DFT results

According to r²SCAN, a vacancy of Si next to interstitial O in β-Si3N4 (P63/m) (remark: v_Si–O_i(+2) can rearrange into a lower defect; v_Si–O_i can rearrange into a lower defect) has a metastable ε(+1/+2) − Ev of 0.31 eV.
According to HSE06, a missing gallium atom in rhombohedral perovskite LaGaO3 has an ε(+1/+2) − Ev of 0.63 eV, an Ec − ε(+1/+2) of 4.84 eV, an ε(-1/+1) − Ev of 1.35 eV, an Ec − ε(-1/+1) of 4.12 eV, an ε(-3/-1) − Ev of 1.36 eV and an Ec − ε(-3/-1) of 4.11 eV.
At the HSE06 level, substitutional gallium on the aluminum site in sapphire (Al2O3) shows a total magnetic moment in charge state +1 of 1 Bohr magnetons and a total magnetic moment in charge state 0 of 0 Bohr magnetons.
According to r²SCAN with HSE06 band edges, substitutional manganese on the molybdenum site in DyMoO4Cl (C2/m, No. 12) (remark: further charges may be stable) has an E_ZPL (electron capture, initial charge 0) of 2.19 eV, a relaxation energy E_rel (electron capture, initial charge 0) of 0.90 eV, an average phonon energy for electron capture in charge state 0 of 76 meV, a HR factor S, lower limit (e⁻ capture, charge state 0) of 11.9, a classical electron capture barrier for charge state 0 of 0.47 eV and a free-to-bound emission peak (radiative electron capture, initial q = 0) of 1.29 eV.